First-principles data

Task: estimate the HSE06 result for rhombohedral CaHfBi2 intermetallic (#160).
Answer: computed bandgap 0.00 eV

Task: estimate the r2SCAN+rVV10 result for monoclinic cesium lanthanum scandium selenide Cs3La2ScSe6 (#12).
Answer: enthalpy of formation -2.00 eV atom⁻¹

Q: What does r2SCAN+rVV10 give for orthorhombic potassium silver niobium sulfide K2AgNbS4 (#70)?
A: The conduction-band effective mass is 2.60 m₀.

Task: estimate the r2SCAN result for Mg6PdPt (R-3m).
Answer: wavelength at the reflectance minimum 610 nm and minimum reflectance of the dip 43 %

Task: estimate the r2SCAN+rVV10 result for monoclinic rubidium tantalum sulfide Rb6Ta4S25 (#15).
Answer: mean net atomic charge of Rb from Bader analysis 0.85 e, mean net atomic charge of Ta from Bader analysis 2.08 e and mean net atomic charge of S from Bader analysis -0.54 e

Q: What does r2SCAN+U give for rubidium iron feldspar (RbFeSi3O8)?
A: The zz component of the Rb electric-field-gradient tensor in its principal axis system is -4.72 ×10²¹ V/m², the EFG asymmetry parameter η at the Rb site is 0.51, the absolute value of eQV_zz/h at the rubidium nucleus is 15.2 MHz, the highest nuclear quadrupole resonance frequency of rubidium is 7.95 MHz, the zz component of the Fe electric-field-gradient tensor in its principal axis system is -2.83 ×10²¹ V/m² and the EFG asymmetry parameter η at the Fe site is 0.11.

Q: What does r2SCAN give for tetragonal barium magnesium platinum germanide BaMg2PtGe (#107)?
A: The nearest-neighbour bond length d(Pt–Ge) is 2.57 Å, the nearest-neighbour bond length d(Mg–Pt) is 2.76 Å and the nearest-neighbour bond length d(Ba–Ge) is 3.45 Å.

Q: What does r2SCAN+rVV10 shifted to the HSE06 gap give for BaAl2Te2Se2 (Cccm)?
A: The zero-frequency electronic refractive index is 2.36, the electronic part of the relative permittivity (εel) is 5.59, the refractive index at a wavelength of 589 nm is 2.50, the long-wavelength birefringence is 0.178, the birefringence at a wavelength of 589 nm is 0.225 and the Abbe number (νd) is 14.

Q: What does r2SCAN+rVV10 give for C18H30Br2N6O8 (P-1)?
A: The electron DOS mass mde is 4.6 m₀, the effective density of states at the conduction band edge at 300 K is 2.4e+20 cm^-3, the spacing of the two lowest CBs is 0.18 eV, the hole mass is 43 m₀, the mdh* is 16 m₀ and the valence band effective density of states Nv at 300 K is 1.5e+21 cm^-3.

Task: estimate the r2SCAN+U result for monoclinic yttrium copper fluoride YCu2F6 (#12).
Answer: density of states at the Fermi level 0.42 per eV per atom

Q: What does r2SCAN+rVV10 give for monoclinic Tl5BrCl5 (#12)?
A: The enthalpy of formation is -1.03 eV atom⁻¹.

Task: estimate the r2SCAN result for hexagonal potassium indium oxide K6InO4 (#186).
Answer: unscreened Drude plasma frequency ħω_p 1.29 eV, smallest eigenvalue of the unscreened plasma frequency tensor 0.49 eV, lowest bulk plasmon energy 1.16 eV, interband absorption onset energy 3.74 eV, optical transparency window width ΔE above the plasmon 2.58 eV and fraction of incident sunlight absorbed by an opaque specimen 78 %

Task: estimate the r2SCAN+rVV10 result for Sn3Se3S (Cmcm).
Answer: L* (CIELAB colour) 73, redness (a*) -1, CIE b* -6 and C*ab 6

Q: What does r2SCAN give for tetragonal FeRhPdPt intermetallic (#119)?
A: The magnetic moment is 1.30 μB per atom.

Q: What does r2SCAN give for orthorhombic La6Mg5Zn intermetallic (#65)?
A: The nearest-neighbour bond length d(La–Zn) is 3.30 Å and the nearest-neighbour bond length d(La–Mg) is 3.36 Å.

Task: estimate the HSE06 result for rhombohedral lanthanum silver sulfide LaAg3S3 (#148).
Answer: computed bandgap 2.25 eV

Task: estimate the r2SCAN result for tetragonal zinc aluminum selenide ZnAl2Se4 (#121).
Answer: Pugh's ductility index (B/G) 1.69, longitudinal elastic wave velocity (vl) 4.39 km s⁻¹, shear sound velocity 2.52 km s⁻¹, Debye velocity 2.80 km s⁻¹, Debye temperature θD 289 K and minimum lattice thermal conductivity κ_min 0.63 W/(m·K)

Q: What does r2SCAN give for tetragonal NiPt9Zn2 intermetallic (#123)?
A: The worst-axis ρ0λ is 13.4 ×10⁻¹⁶ Ω m².

Q: What does HSE06 give for triclinic C6H11AlCl2O (#2)?
A: The computed bandgap is 7.34 eV.

Q: What does r2SCAN+U give for tetragonal copper magnesium manganese oxide CuMg30MnO32 (#123)?
A: The hole effective mass in the ab plane is 24 m₀.

Q: What does r2SCAN+rVV10 shifted to the HSE06 gap give for KEuPSe4 (P21/m)?
A: The index of refraction at 14° to the b-axis for a wavelength of 589 nm is 1.98, the n (λ = 589 nm, E at 26° to c) is 2.12 and the refractive index n at 40° from [100] (λ = 589 nm) is 2.29.

Task: estimate the r2SCAN result for rhombohedral calcium palladium arsenide Ca2Pd3As (#166).
Answer: Ca 3d PDOS at EF (states/eV/Ca atom) 0.31, Pd 4d PDOS at EF (states/eV/Pd atom) 0.18, As 4s PDOS at EF (states/eV/As atom) 0.14 and As 4p PDOS at EF (states/eV/As atom) 0.25

Q: What does r2SCAN shifted to the HSE06 gap give for cubic zinc manganese sulfide Zn3MnS4 (#215)?
A: The zero-frequency electronic refractive index is 2.28, the electronic part of the relative permittivity (εel) is 5.20, the refractive index at a wavelength of 589 nm is 2.38, the Abbe number (νd) is 18, the photon energy hν at the 1 per micron onset of direct absorption is 3.25 eV and the computed optical absorption onset relative to Eg is 0.06 eV.

Task: estimate the r2SCAN+rVV10 result for tetragonal EuBi3O4Br4 (#99).
Answer: saturation magnetic polarisation Js 0.28 T and spin polarization P at the Fermi energy 94 %

Q: What does r2SCAN+U give for monoclinic V2Sb(PO4)3 (#15)?
A: The enthalpy of formation is -2.37 eV atom⁻¹.

Q: What does r2SCAN give for rhombohedral La2MnAl3 intermetallic (#166)?
A: The absolute value of eQV_zz/h at the manganese nucleus is 3.25 MHz, the highest nuclear quadrupole resonance frequency of manganese is 0.974 MHz, the zz component of the Al electric-field-gradient tensor in its principal axis system is -1.47 ×10²¹ V/m², the EFG asymmetry parameter η at the Al site is 0.99, the absolute value of eQV_zz/h at the aluminum nucleus is 5.23 MHz and the highest nuclear quadrupole resonance frequency of aluminum is 1.39 MHz.

Task: estimate the r2SCAN+rVV10 result for Ag3VTe4 (P-43m).
Answer: B0 22 GPa

Q: What does r2SCAN give for YAg2SbS4 (P2/m)?
A: The enthalpy of formation is -0.86 eV atom⁻¹.

Task: estimate the r2SCAN result for monoclinic YScAg6 intermetallic (#12).
Answer: zz component of the Y electric-field-gradient tensor in its principal axis system 4.20 ×10²¹ V/m², EFG asymmetry parameter η at the Y site 0.23, zz component of the Sc electric-field-gradient tensor in its principal axis system 1.64 ×10²¹ V/m², EFG asymmetry parameter η at the Sc site 0.50, absolute value of eQV_zz/h at the scandium nucleus 8.71 MHz and highest nuclear quadrupole resonance frequency of scandium 1.82 MHz

Task: estimate the r2SCAN result for tetragonal cesium potassium iron hydride CsK2FeH6 (#139).
Answer: nearest-neighbour bond length d(Fe–H) 1.60 Å, nearest-neighbour bond length d(K–H) 2.64 Å and nearest-neighbour bond length d(Cs–H) 3.00 Å

Task: estimate the r2SCAN+rVV10 result for tetragonal tantalum sulfide Ta2S (#129).
Answer: width of the photon-energy range with hyperbolic dispersion 0.00 eV and average interband ε₂ between 800 and 2500 nm 46

Q: What does r2SCAN give for tetragonal La2ScMg3 intermetallic (#123)?
A: The enthalpy of formation is -0.07 eV atom⁻¹.